DFT results

We ran r2SCAN+rVV10 on BaP4Te2 in No. 62 and found that its mean Bader basin volume (Ba) is 27.9 Å³, its mean Bader basin volume (P) is 20.9 Å³ and its mean Bader basin volume (Te) is 39.6 Å³.
When Ag6SeSF2 in No. 1 is calculated with r2SCAN meta-GGA, the mean Bader basin volume (Ag) is 19.1 Å³, the mean Bader basin volume (Se) is 25.0 Å³, the mean Bader basin volume (S) is 20.7 Å³ and the mean Bader basin volume (F) is 13.5 Å³.
We ran r2SCAN+U+rVV10 on V(OH)Cl in No. 160 and found that its mean Bader basin volume (V) is 10.8 Å³, its mean Bader basin volume (O) is 15.1 Å³, its mean Bader basin volume (H) is 2.3 Å³ and its mean Bader basin volume (Cl) is 24.0 Å³.
When Eu8(CN)(CN2)3I9 in No. 156 is calculated with r2SCAN+rVV10, the mean Bader basin volume (Eu) is 20.9 Å³, the mean Bader basin volume (C) is 8.2 Å³, the mean Bader basin volume (N) is 16.1 Å³ and the mean Bader basin volume (I) is 46.8 Å³.
When YNiSi3 in I4mm is calculated with r2SCAN meta-GGA, the mean Bader basin volume (Y) is 14.6 Å³, the mean Bader basin volume (Ni) is 15.2 Å³ and the mean Bader basin volume (Si) is 16.2 Å³.
We ran r2SCAN meta-GGA on IrInGe in No. 129 and found that its mean Bader basin volume (Ir) is 23.1 Å³, its mean Bader basin volume (In) is 19.2 Å³ and its mean Bader basin volume (Ge) is 15.1 Å³.
We ran r2SCAN meta-GGA on Cu3VSeS3 in No. 160 and found that its mean Bader basin volume (Cu) is 13.8 Å³, its mean Bader basin volume (V) is 9.3 Å³, its mean Bader basin volume (Se) is 30.0 Å³ and its mean Bader basin volume (S) is 26.4 Å³.
We ran r2SCAN meta-GGA on SrAg3Au2 in P6/mmm and found that its mean Bader basin volume (Sr) is 19.7 Å³, its mean Bader basin volume (Ag) is 20.8 Å³ and its mean Bader basin volume (Au) is 23.4 Å³.
We ran r2SCAN meta-GGA on Li3Au4Al in No. 139 and found that its mean Bader basin volume (Li) is 3.1 Å³, its mean Bader basin volume (Au) is 25.8 Å³ and its mean Bader basin volume (Al) is 6.8 Å³.
When La5InS4 in No. 87 is calculated with r2SCAN+rVV10, the mean Bader basin volume (La) is 23.4 Å³, the mean Bader basin volume (In) is 38.5 Å³ and the mean Bader basin volume (S) is 29.1 Å³.
When MnCr2NbO8 in No. 65 is calculated with r2SCAN+U, the mean Bader basin volume (Mn) is 6.8 Å³, the mean Bader basin volume (Cr) is 7.2 Å³, the mean Bader basin volume (Nb) is 8.8 Å³ and the mean Bader basin volume (O) is 11.5 Å³.
We ran r2SCAN meta-GGA on Ag2PSe3 in No. 19 and found that its mean Bader basin volume (Ag) is 20.5 Å³, its mean Bader basin volume (P) is 15.2 Å³ and its mean Bader basin volume (Se) is 27.5 Å³.
When Co3Pt in No. 59 is calculated with r2SCAN meta-GGA, the mean Bader basin volume (Co) is 10.2 Å³ and the mean Bader basin volume (Pt) is 17.3 Å³.
When V6CrAl in Pm-3 is calculated with r2SCAN meta-GGA, the mean Bader basin volume (V) is 12.8 Å³, the mean Bader basin volume (Cr) is 15.4 Å³ and the mean Bader basin volume (Al) is 14.8 Å³.
We ran r2SCAN meta-GGA on Y4Rh2Cu in No. 166 and found that its mean Bader basin volume (Y) is 17.2 Å³, its mean Bader basin volume (Rh) is 34.6 Å³ and its mean Bader basin volume (Cu) is 21.5 Å³.
We ran r2SCAN meta-GGA on Rh3B in No. 63 and found that its mean Bader basin volume (Rh) is 14.0 Å³ and its mean Bader basin volume (B) is 6.0 Å³.
When HfRu2Zn in P4/mmm is calculated with r2SCAN meta-GGA, the mean Bader basin volume (Hf) is 12.0 Å³, the mean Bader basin volume (Ru) is 18.1 Å³ and the mean Bader basin volume (Zn) is 12.0 Å³.
We ran r2SCAN meta-GGA on V3Mo2Al in P4/mmm and found that its mean Bader basin volume (V) is 11.8 Å³, its mean Bader basin volume (Mo) is 18.4 Å³ and its mean Bader basin volume (Al) is 14.8 Å³.
When Ba2PtAs2 in C2/m is calculated with r2SCAN+rVV10, the mean Bader basin volume (Ba) is 27.4 Å³, the mean Bader basin volume (Pt) is 27.0 Å³ and the mean Bader basin volume (As) is 30.4 Å³.
We ran r2SCAN+rVV10 on C7H13Cl2N3O2 in No. 4 and found that its mean Bader basin volume (C) is 8.2 Å³, its mean Bader basin volume (H) is 4.7 Å³, its mean Bader basin volume (O) is 15.9 Å³, its mean Bader basin volume (N) is 13.4 Å³ and its mean Bader basin volume (Cl) is 33.9 Å³.
When Ca3Pd2As4 in No. 12 is calculated with r2SCAN meta-GGA, the mean Bader basin volume (Ca) is 13.7 Å³, the mean Bader basin volume (Pd) is 20.8 Å³ and the mean Bader basin volume (As) is 26.0 Å³.
We ran r2SCAN meta-GGA on Y4CoSe2S in No. 10 and found that its mean Bader basin volume (Y) is 16.2 Å³, its mean Bader basin volume (Co) is 29.7 Å³, its mean Bader basin volume (Se) is 31.9 Å³ and its mean Bader basin volume (S) is 28.0 Å³.
We ran r2SCAN+rVV10 on InSnO2F in P4mm and found that its mean Bader basin volume (In) is 12.8 Å³, its mean Bader basin volume (Sn) is 22.1 Å³, its mean Bader basin volume (O) is 13.6 Å³ and its mean Bader basin volume (F) is 13.9 Å³.
When Rh2ZnAl in No. 225 is calculated with r2SCAN meta-GGA, the mean Bader basin volume (Rh) is 18.6 Å³, the mean Bader basin volume (Zn) is 10.2 Å³ and the mean Bader basin volume (Al) is 5.3 Å³.